{"formula": "amorphous InGaZnO4", "case": "O atom (bonded to 1 In, 1 Ga and 1 Zn at 1.82 to 2.11 Å), defect-free, quenched sample 4", "xc": "HSE06 on r²SCAN geometries", "remark": "such values missed their lab check; a learned potential made the glass", "quadrupole coupling C_Q of ¹⁷O [MHz]": 5.79}